| crystal | space group | functional | remark | energy of mixing from MgSbSe3 and MgAsSe3 in the R-3 structure [meV/atom] |
|---|---|---|---|---|
| AsMg2SbSe6 | R3 | DFT (LDA) | doubtful: it includes the strain energy of another functional's geometry | 2.466 |